DFT results

orthorhombic Cd3Ga (Cmcm) was studied in DFT-PBEsol, where its density of states N(E) averaged over approximately EF ± 0.4 eV equals 0.347 states/eV per atom.

Within MACE-MPA-0 (machine-learned potential), monoclinic CaAs2 (P21/m) is found to have a K0 of 48 GPa.

Within r²SCAN+D3(BJ), monoclinic HfZrTaTeSe5 (Cm) is found to have a density of 7.124 g/cm³, an average nearest-neighbor distance of 2.645 angstrom, an a of 14.32 angstrom, a b lattice parameter of 3.695 angstrom, a c-axis lattice parameter of 9.009 angstrom and a conventional unit-cell parameter β of 107.9 °.

The point defect Pb_Cu in monoclinic ScCuSnS3 (P21/m) (1 in every 6 substituted) was studied in vdW-DF2 (remark: doubtful: it includes the strain energy of another functional's geometry), where its energy of substitution equals 1.21 eV.